First-principles data

monoclinic HfO2 [P21/c], C on O's site next to Si on Hf's site, charge +3, spin 1/2, on the O site with 3 Hf at a mean 2.08 Å, about C1 symmetry, nucleus: Hf with 7 O at 2.02 to 2.32 Å, 3.35 Å from the atom with the most spin
functional: DD-PBE0 on HSE06 geometries
remark: the isotropic part lacks core polarization
isotropic component of the ¹⁷⁷Hf hyperfine tensor: 10.2 MHz
b(¹⁷⁷Hf) in A∥ = a + 2b: 0.84 MHz